Simulation summary

K₄NaCuO₂S [P4/mmm] was studied in r2SCAN+rVV10, where its energy of formation equals -1.21 eV per atom.

Within r²SCAN, Pd₅Zn [R32] is found to have an energy of formation of -0.21 eV per atom.

La₂CdIrO₆ [P2₁/c] was studied in r²SCAN, where its energy of formation equals -2.39 eV per atom.

Na₆NiCl₈ [Fm3̄m] was studied in r2SCAN+U, where its energy of formation equals -1.87 eV per atom.

Within r²SCAN, ZrPd₅In₄ [P4/mmm] is found to have an energy of formation of -0.59 eV per atom.

Within r²SCAN, YSc₂As₃ [P3̄m1] is found to have an energy of formation of -1.65 eV per atom.

Ba₅Si₂Te [I4/mcm] was studied in r²SCAN, where its energy of formation equals -0.79 eV per atom.

Within r²SCAN, La₈Co₃Ru [Cm] is found to have an energy of formation of 0.01 eV per atom.

Within r2SCAN+rVV10, C₂₂H₁₂Br₄FeO₂S₁₆ [P1] is found to have an energy of formation of 0.01 eV per atom.

Within r2SCAN+rVV10, SrAuSbTe₃ [P2₁/m] is found to have an energy of formation of -0.67 eV per atom.

Within r²SCAN, Pd₁₃In₉ [C2/m] is found to have an energy of formation of -0.59 eV per atom.

Within r2SCAN+rVV10, LaIrSb [I4₁md] is found to have an energy of formation of -0.95 eV per atom.

Within r2SCAN+rVV10, SbAsTe₃ [C2/m] is found to have an energy of formation of -0.05 eV per atom.

CaAg12 [I4/mmm] was studied in r²SCAN, where its energy of formation equals -0.05 eV per atom.

Within r2SCAN+rVV10, RbIn₅I₆ [C2/m] is found to have an energy of formation of -0.66 eV per atom.

Ti2B3 [Cmcm] was studied in r²SCAN, where its energy of formation equals -1.03 eV per atom.

Ir₂CrAl [I4/mmm] was studied in r²SCAN, where its energy of formation equals -0.62 eV per atom.

TiFe₂Pd₆ [Fmmm] was studied in r²SCAN, where its energy of formation equals -0.31 eV per atom.

Within r²SCAN, Pd₄Cu₂Ag₃ [C2/m] is found to have an energy of formation of -0.04 eV per atom.

Cs2SiSe2S [C2/m] was studied in r2SCAN+rVV10, where its energy of formation equals -1.25 eV per atom.

bcc Sn [Im-3m] was studied in r²SCAN, where its energy of formation equals 0.25 eV per atom. Experiment gives Sn (gray, Fd-3m) a formation enthalpy of -2.1 kJ/mol (298 K, relative to white Sn).

Within r2SCAN+rVV10, HgZn2Br6 [C2/c] is found to have an energy of formation of -0.83 eV per atom.

Within r2SCAN+rVV10, Tl₂SmErS₄ [P2/m] is found to have an energy of formation of -1.72 eV per atom.

Within r²SCAN, PtAg₂Au₆ [C2/m] is found to have an energy of formation of -0.03 eV per atom.

LaMg₂Ni₉ [R3̄m] was studied in r²SCAN, where its energy of formation equals -0.19 eV per atom.

Within r2SCAN+U, BiFe(BO3)2 [R-3] is found to have an energy of formation of -2.13 eV per atom.

trigonal selenium was studied in r2SCAN+rVV10, where its energy of formation equals 0.00 eV per atom. In the lab, Se (amorphous) shows a formation enthalpy of 1.2 kcal/mol (298 K, glassy).

Within r²SCAN, CaGd2B10O19 [C2] is found to have an energy of formation of -2.90 eV per atom.

Within r²SCAN, Rh₂PdSn [Fm3̄m] is found to have an energy of formation of -0.27 eV per atom.

Within r2SCAN+rVV10, Rb2TiSe3 [Cmcm] is found to have an energy of formation of -1.47 eV per atom.

Within r²SCAN, TiNbIn [C2/m] is found to have an energy of formation of -0.15 eV per atom.

ordered K₀.₂₅Li₀.₇₅CaCl₃ [Im3̄] was studied in r2SCAN+rVV10, where its energy of formation equals -2.51 eV per atom.